DFT results

SevenNet-l3i5 (machine-learned potential) gives LiAg3H4F8 [R-3m] an elastic stiffness coefficient c44 of 4.90 GPa, a highest Γ-point phonon frequency of the simulation cell of 1577 cm-1 and an excess enthalpy over a mechanical mixture of R-3m AgHF2 and R-3m LiHF2 of 15.48 meV/atom.